We ran DFT-r2SCAN on YPdIn3 in #62 and found that its calculated energy gap is 0.0 eV. We ran DFT-HSE06 on NaTl2NpTe4 in #10 and found that its calculated energy gap is 0.0 eV. When Hg4AsI5 in #64 is calculated with DFT-HSE06, the calculated energy gap is 1.8 eV. We ran DFT-HSE06 on Ba3GeS5 in I4/mcm and found that its calculated energy gap is 2.7 eV. When Ba3GeS5 (orthorhombic, Pnma) is measured, the band gap is 3.0 eV (single crystal). When Ca2Ga2Si in #12 is calculated with DFT-r2SCAN, the calculated energy gap is 0.0 eV. When FrBrF2 in #166 is calculated with DFT-HSE06, the calculated energy gap is 4.9 eV. When La13Gd3O24 in #1 is calculated with DFT-r2SCAN, the calculated energy gap is 4.0 eV. When TlCdRhCl6 in #149 is calculated with DFT-HSE06, the calculated energy gap is 3.0 eV.